Computed values

When CdSiF6 (R-3) (+1% equibiaxial strain in (10-10)) is calculated with DD-PBE0, the calculated minimum direct band gap is 11.58 eV.
When CdHg3SeTe3 (R3m) is calculated with B3PW91, the calculated minimum direct band gap is 0.499 eV.
We ran HSE06 on Hg4SnPb3S4 (P3m1) (remark: doubtful: it relaxed to a cell whose proportions differ from the given one's by over 8%) and found that its calculated electronic band gap is 1.00 eV.
When Pb5Au2O8 (I4/mmm) (keeping the Ba5Au2O8 lattice) is calculated with r²SCAN, the calculated minimum direct band gap is 0.216 eV.